DFT results

compound; symmetry; method; net magnetization [Bohr magnetons per atom]
Ca3Sc8ThO16; Pmn21; r2SCAN; 0.00